{"formula": "TiTe", "sg": "P63/mmc", "xc": "r2SCAN", "density [g/cm³]": 6.29, "energy above competing phases [meV/atom]": 57, "cohesive energy [eV/atom]": 4.24, "states at Fermi level [per eV per atom]": 0.48}
{"formula": "Sc2CuAl3", "sg": "R-3m", "xc": "r2SCAN", "density [g/cm³]": 3.81, "energy above competing phases [meV/atom]": -7, "cohesive energy [eV/atom]": 4.31, "states at Fermi level [per eV per atom]": 0.66}
{"formula": "Bi4Ta2O11", "sg": "P-1", "xc": "r2SCAN", "density [g/cm³]": 9.22, "energy above competing phases [meV/atom]": -2, "cohesive energy [eV/atom]": 5.41, "experimental value": "Bi4Ta2O11 (phase not stated): density 9.306 g/cm³ (from XRD lattice parameters)"}
{"formula": "aluminum fluoride", "sg": "P4/nmm", "xc": "r2SCAN", "density [g/cm³]": 2.98, "energy above competing phases [meV/atom]": 23, "cohesive energy [eV/atom]": 5.40, "experimental value": "AlF3 (R-3c): cohesive energy 5.35 eV per atom (heats of formation); AlF3 (trigonal, R-3c): density 3.1 g/cm³"}
{"formula": "Tm6Fe2Al", "sg": "Immm", "xc": "r2SCAN", "density [g/cm³]": 8.90, "energy above competing phases [meV/atom]": 19, "states at Fermi level [per eV per atom]": 0.69}
{"formula": "LaInO", "sg": "P4/nmm", "xc": "r2SCAN", "density [g/cm³]": 6.25, "energy above competing phases [meV/atom]": 29, "cohesive energy [eV/atom]": 5.34, "states at Fermi level [per eV per atom]": 0.48}
{"formula": "HfSnO4", "sg": "Cmmm", "xc": "r2SCAN", "density [g/cm³]": 8.09, "energy above competing phases [meV/atom]": 26, "cohesive energy [eV/atom]": 6.31}
{"formula": "ScHf3", "sg": "P63/mmc", "xc": "r2SCAN", "density [g/cm³]": 10.69, "energy above competing phases [meV/atom]": 13, "cohesive energy [eV/atom]": 5.82, "states at Fermi level [per eV per atom]": 0.62}
{"formula": "BaTiOF4", "sg": "Pbcm", "xc": "r2SCAN", "density [g/cm³]": 4.70, "energy above competing phases [meV/atom]": -25, "cohesive energy [eV/atom]": 5.76}
{"formula": "Zn3TeSe2", "sg": "Cc", "xc": "r2SCAN", "density [g/cm³]": 5.42, "energy above competing phases [meV/atom]": 15, "cohesive energy [eV/atom]": 2.70}
{"formula": "SrGaGe", "sg": "P63/mmc", "xc": "r2SCAN", "density [g/cm³]": 5.11, "energy above competing phases [meV/atom]": -11, "cohesive energy [eV/atom]": 3.47, "states at Fermi level [per eV per atom]": 0.33}
{"formula": "Ba2CaO3", "sg": "P-3m1", "xc": "r2SCAN", "density [g/cm³]": 5.39, "energy above competing phases [meV/atom]": 89, "cohesive energy [eV/atom]": 5.27}